Simulation summary

PBEsol on HSE06 geometries run on aluminum nitride AlN, Si–Ge complex (SiAl–GeAl), charge +1, spin 1/2, about Cs symmetry, nucleus: N with 3 Al at 1.90 to 1.91 Å and 1 Ge at 1.93 Å, 1.93 Å from the atom with the most spin, mean of 2 alike (remark: this charge is never the stable one) finished: isotropic ¹⁴N hfcc = 30.5 MHz, dipolar hyperfine coupling T of ¹⁴N (A∥ = A_iso + 2T) = 2.50 MHz, ¹⁴N NQCC = 1.67 MHz, spin density integrated over the atom's Voronoi cell = 0.059 electrons
r2SCAN on HSE06 geometries run on sinoite (Si2N2O), N–B complex (NO–BSi), charge 0, spin 1, about C1 symmetry, nucleus: N with 1 B at 1.56 Å and 2 Si at 1.72 Å, 2.47 Å from the atom with the most spin (remark: in a test radical the isotropic part was over 25% off the all-electron value) finished: isotropic ¹⁴N hfcc = 7.09 MHz, dipolar hyperfine coupling T of ¹⁴N (A∥ = A_iso + 2T) = 2.77 MHz
r2SCAN on HSE06 geometries run on wurtzite GaN (space group P63mc), Ag on Ga's site, charge +1, spin 3/2, about C3v symmetry, nucleus: N with 4 Ga at 1.93 to 1.96 Å, 4.93 Å from the atom with the most spin, mean of 6 alike (remark: in a test radical the isotropic part was over 25% off the all-electron value) finished: isotropic ¹⁴N hfcc = 1.26 MHz, dipolar hyperfine coupling T of ¹⁴N (A∥ = A_iso + 2T) = 0.74 MHz
r2SCAN on HSE06 geometries run on β-Si3N4, Ir interstitial defect (Ir_i), charge -2, spin 1/2, about C3h symmetry, nucleus: N with 3 Si at 1.71 to 1.78 Å, 2.98 Å from the atom with the most spin, mean of 6 alike (remark: this charge is never the stable one; in a test radical the isotropic part was over 25% off the all-electron value) finished: isotropic ¹⁴N hfcc = 6.99 MHz, dipolar hyperfine coupling T of ¹⁴N (A∥ = A_iso + 2T) = 1.87 MHz
PBEsol on HSE06 geometries run on BN (space group F-43m), vacancy–Si complex (VN–SiB), charge 0, spin 1, about C3v symmetry, nucleus: N with 4 B at 1.56 to 1.58 Å, 3.39 Å from the atom with the most spin, mean of 3 alike finished: isotropic ¹⁴N hfcc = -0.85 MHz, dipolar hyperfine coupling T of ¹⁴N (A∥ = A_iso + 2T) = 0.40 MHz, spin density integrated over the atom's Voronoi cell = 0.006 electrons
DFT-HSE06 run on ordered Hf0.5Zr0.5O2 (space group Pc), Y–N complex (YHf–NO), polar orthorhombic phase, Hf and Zr in alternate (001) planes, charge +3, spin 1/2, on the O site with 2 Hf and 1 Zr at a mean 2.11 Å, about C1 symmetry, nucleus: N with 2 O at 1.33 to 1.35 Å, 2 Zr at 2.26 to 2.74 Å and 1 Y at 2.34 Å, part of the defect and with the most spin finished: isotropic ¹⁴N hfcc = 30.5 MHz, dipolar hyperfine coupling T of ¹⁴N (A∥ = A_iso + 2T) = 34.1 MHz, ¹⁴N NQCC = 4.79 MHz, asymmetry of the EFG tensor = 0.31, spin density integrated over the atom's Voronoi cell = 0.545 electrons, net s-electron spin within the atom's projector augmented-wave sphere = 0.017 electrons